First-principles data

Task: estimate the r2SCAN result for La₂Mg₆Ga₃ in P-62m, #189.
Answer: lanthanum 5d density of states at the Fermi energy per eV per lanthanum atom 0.94, lanthanum 4f density of states at the Fermi energy per eV per lanthanum atom 0.12, gallium 4s density of states at the Fermi energy per eV per gallium atom 0.017 and gallium 4p density of states at the Fermi energy per eV per gallium atom 0.73

Q: What does r²SCAN+U give for SrNi₂Fe₂O₇ in I4/mmm, #139?
A: The strontium 4d density of states at the Fermi energy per eV per strontium atom is 0.016, the nickel 3d density of states at the Fermi energy per eV per nickel atom is 0.18, the iron 3d density of states at the Fermi energy per eV per iron atom is 0.14 and the oxygen 2p density of states at the Fermi energy per eV per oxygen atom is 0.22.

Task: estimate the r2SCAN result for Hf₄RhCu₃ in Pmmm, #47.
Answer: hafnium 5d density of states at the Fermi energy per eV per hafnium atom 1.16, rhodium 4d density of states at the Fermi energy per eV per rhodium atom 0.32 and copper 3d density of states at the Fermi energy per eV per copper atom 0.20

Task: estimate the r2SCAN result for Zr₅FeSn₃ in P6₃/mcm, #193.
Answer: zirconium 4d density of states at the Fermi energy per eV per zirconium atom 0.85, iron 3d density of states at the Fermi energy per eV per iron atom 0.36, tin 5s density of states at the Fermi energy per eV per tin atom 0.007 and tin 5p density of states at the Fermi energy per eV per tin atom 0.11

Q: What does r2SCAN give for VCr₂Ge in Ama2, #40?
A: The vanadium 3d density of states at the Fermi energy per eV per vanadium atom is 0.61, the chromium 3d density of states at the Fermi energy per eV per chromium atom is 0.63, the germanium 4s density of states at the Fermi energy per eV per germanium atom is 0.011 and the germanium 4p density of states at the Fermi energy per eV per germanium atom is 0.079.

Q: What does r²SCAN+rVV10 give for Y₂AsTe in P6₃/mmc, #194?
A: The yttrium 4d density of states at the Fermi energy per eV per yttrium atom is 0.78, the arsenic 4s density of states at the Fermi energy per eV per arsenic atom is 0.002, the arsenic 4p density of states at the Fermi energy per eV per arsenic atom is 0.054, the tellurium 5s density of states at the Fermi energy per eV per tellurium atom is 0.004 and the tellurium 5p density of states at the Fermi energy per eV per tellurium atom is 0.060.

Task: estimate the r2SCAN result for Ba2Au6Ge in P-3m1.
Answer: barium 5d density of states at the Fermi energy per eV per barium atom 0.34, gold 5d density of states at the Fermi energy per eV per gold atom 0.062, germanium 4s density of states at the Fermi energy per eV per germanium atom 0.069 and germanium 4p density of states at the Fermi energy per eV per germanium atom 0.46

Task: estimate the r2SCAN result for LaCu₄AsP₂ in P4/nmm, #129.
Answer: lanthanum 5d density of states at the Fermi energy per eV per lanthanum atom 0.22, lanthanum 4f density of states at the Fermi energy per eV per lanthanum atom 0.081, copper 3d density of states at the Fermi energy per eV per copper atom 0.061, arsenic 4s density of states at the Fermi energy per eV per arsenic atom 0.008, arsenic 4p density of states at the Fermi energy per eV per arsenic atom 0.23 and phosphorus 3p density of states at the Fermi energy per eV per phosphorus atom 0.12

Q: What does r2SCAN give for Ti2VIr in Ama2?
A: The titanium 3d density of states at the Fermi energy per eV per titanium atom is 0.82, the vanadium 3d density of states at the Fermi energy per eV per vanadium atom is 1.07 and the iridium 5d density of states at the Fermi energy per eV per iridium atom is 0.29.

Task: estimate the r2SCAN result for NiCuZn in Imm2.
Answer: nickel 3d density of states at the Fermi energy per eV per nickel atom 0.54, copper 3d density of states at the Fermi energy per eV per copper atom 0.10 and zinc 3d density of states at the Fermi energy per eV per zinc atom 0.012

Task: estimate the r2SCAN result for LaNi2Ir in R-3m.
Answer: lanthanum 5d density of states at the Fermi energy per eV per lanthanum atom 0.30, lanthanum 4f density of states at the Fermi energy per eV per lanthanum atom 0.025, nickel 3d density of states at the Fermi energy per eV per nickel atom 0.27 and iridium 5d density of states at the Fermi energy per eV per iridium atom 0.29

Task: estimate the r2SCAN result for Mn₂RuIr in P4/mmm, #123.
Answer: manganese 3d density of states at the Fermi energy per eV per manganese atom 0.40, ruthenium 4d density of states at the Fermi energy per eV per ruthenium atom 0.95 and iridium 5d density of states at the Fermi energy per eV per iridium atom 0.49